First-principles data

compound & symmetry & case & method & remark & result & observed \\
\hline
ordered CdSnS$_{1.5}$Te$_{0.5}$ & Cm, #8 & - & GGA-PBEsol & - & reflectance at 589 nm 49.21 %; refractive index at 589 nm 3.756; extinction coefficient at 589 nm 2.639; refractive index at 193 nm 1.240; extinction coefficient at 193 nm 1.817 & - \\
CsCl-type RuTi & - & +6.75% shear, axes [110] and [001] & AM05 & - & reflectance at 589 nm 61.00 %; refractive index at 589 nm 5.618; extinction coefficient at 589 nm 3.718; refractive index at 193 nm 0.869; extinction coefficient at 193 nm 2.885 & - \\
Zr2AuAl3 & R-3m & - & r²SCAN & - & reflectance at 589 nm 50.85 %; refractive index at 589 nm 3.389; extinction coefficient at 589 nm 2.884; refractive index at 193 nm 1.390; extinction coefficient at 193 nm 2.756 & - \\
Ni$_{2}$CaAs$_{2}$ & P4/nmm, #129 & - & GGA-PBEsol & - & reflectance at 589 nm 45.27 %; refractive index at 589 nm 1.862; refractive index at 193 nm 2.289; extinction coefficient at 193 nm 2.125 & - \\
CrRh2Pb & I4/mmm & +1% biaxial strain in the (001) plane & r²SCAN & - & reflectance at 589 nm 61.76 %; refractive index at 589 nm 3.806; extinction coefficient at 589 nm 4.088; refractive index at 193 nm 1.526; extinction coefficient at 193 nm 1.959 & - \\
Co$_{8}$WTiTa$_{2}$ & P$\bar{4}$m2, #115 & under 4 GPa pressure & N12 & - & reflectance at 589 nm 60.22 %; refractive index at 589 nm 3.028; extinction coefficient at 589 nm 3.772; refractive index at 193 nm 0.915; extinction coefficient at 193 nm 2.469 & - \\
GaB4P4Sb & Imm2 & - & GGA-PBEsol & - & reflectance at 589 nm 31.62 %; refractive index at 589 nm 3.566; extinction coefficient at 589 nm 0.107; refractive index at 193 nm 1.750; extinction coefficient at 193 nm 3.273 & - \\
Cu$_{2}$MgCaP$_{2}$ & P$\bar{3}$m1, #164 & - & r²SCAN & - & reflectance at 589 nm 42.13 %; refractive index at 589 nm 4.367; extinction coefficient at 589 nm 1.174; refractive index at 193 nm 1.563; extinction coefficient at 193 nm 1.894 & - \\
Pd5PbP & P4/mmm & - & TM & - & reflectance at 589 nm 60.86 %; refractive index at 589 nm 2.845; extinction coefficient at 589 nm 3.780; refractive index at 193 nm 1.576; extinction coefficient at 193 nm 1.685 & - \\
ordered Sr$_{0.5}$Ca$_{0.5}$RuO$_{3}$ & P4/mmm, #123 & - & GGA-PBEsol & doubtful & reflectance at 589 nm 11.79 %; refractive index at 589 nm 1.987; extinction coefficient at 589 nm 0.298; refractive index at 193 nm 1.917 & - \\
Nb6Cr2Sn & Imm2 & +3% biaxial strain in the (001) plane & rMS-RPBEl & - & reflectance at 589 nm 60.41 %; refractive index at 589 nm 3.658; extinction coefficient at 589 nm 3.906; refractive index at 193 nm 1.019; extinction coefficient at 193 nm 2.668 & - \\
WV$_{2}$HfO$_{10}$ & P4, #75 & under 10 GPa pressure & r²SCAN & doubtful: two programs disagree under PBEsol & reflectance at 589 nm 21.43 %; extinction coefficient at 193 nm 1.101 & - \\
NiIn2O4 & Imma & - & GGA-PBEsol & - & reflectance at 589 nm 18.56 %; refractive index at 589 nm 2.442; extinction coefficient at 589 nm 0.381; refractive index at 193 nm 1.698; extinction coefficient at 193 nm 0.694 & - \\
Hf2IrRhPd2Ga2 & P-4m2 & - & GGA-PBEsol & - & reflectance at 589 nm 41.30 %; refractive index at 589 nm 2.901; extinction coefficient at 589 nm 2.133; refractive index at 193 nm 1.539; extinction coefficient at 193 nm 2.248 & - \\
SrCoCdGa2 & P4/mmm & on the lattice of SrCoZnGa2 & TM & - & reflectance at 589 nm 52.28 %; refractive index at 589 nm 4.314; extinction coefficient at 589 nm 2.814; refractive index at 193 nm 1.076; extinction coefficient at 193 nm 1.990 & - \\
AuAgS$_{2}$ & C2/m, #12 & - & r²SCAN+D3(BJ) & - & reflectance at 589 nm 43.67 %; refractive index at 589 nm 2.950; extinction coefficient at 589 nm 2.312; refractive index at 193 nm 1.938; extinction coefficient at 193 nm 2.047 & - \\
BiSn$_{2}$Cu$_{6}$Sb & P$\bar{6}$m2, #187 & - & r²SCAN & - & reflectance at 589 nm 74.44 %; refractive index at 589 nm 1.823; refractive index at 193 nm 0.866; extinction coefficient at 193 nm 2.081 & - \\
ordered In$_{0.375}$Ga$_{0.625}$As$_{0.875}$Sb$_{0.125}$ & Pm, #6 & - & LAK & - & reflectance at 589 nm 35.36 %; refractive index at 589 nm 3.858; refractive index at 193 nm 1.318; extinction coefficient at 193 nm 2.519 & - \\
RuAl2 & I4/mmm & -2% uniaxial strain along [110] & GGA-PBEsol & - & reflectance at 589 nm 44.72 %; refractive index at 589 nm 4.846; extinction coefficient at 589 nm 0.944; refractive index at 193 nm 2.236; extinction coefficient at 193 nm 2.873 & - \\
RuNb$_{2}$ & I4/mmm, #139 & - & SCAN+rVV10 & - & reflectance at 589 nm 58.27 %; refractive index at 589 nm 4.431; extinction coefficient at 589 nm 3.602; refractive index at 193 nm 1.070; extinction coefficient at 193 nm 3.015 & - \\
La$_{5}$As$_{4}$Bi & I4/mmm, #139 & uniaxially strained by -2% along [110] & GGA-PBEsol & - & reflectance at 589 nm 35.11 %; refractive index at 589 nm 3.127; extinction coefficient at 589 nm 1.498; refractive index at 193 nm 1.282; extinction coefficient at 193 nm 2.331 & - \\
BiNiPbF & P4/nmm, #129 & uniaxially strained by -0.75% along [001] & GGA-PBEsol & - & reflectance at 589 nm 48.88 %; refractive index at 589 nm 2.851; extinction coefficient at 589 nm 2.735; refractive index at 193 nm 1.018; extinction coefficient at 193 nm 1.946 & - \\
niobium metal & Im$\bar{3}$m, #229 & under biaxial strain of +0.8% in the (110) plane & GGA-PBEsol & - & reflectance at 589 nm 55.69 %; extinction coefficient at 589 nm 3.317; refractive index at 193 nm 0.733; extinction coefficient at 193 nm 2.715 & unstrained Nb (Im-3m): refractive index = 2.83 (at 632.8 nm) \\
RuCuCo & Pmm2 & - & r²SCAN & - & reflectance at 589 nm 66.23 %; refractive index at 589 nm 3.837; extinction coefficient at 589 nm 4.695; refractive index at 193 nm 1.166; extinction coefficient at 193 nm 2.079 & - \\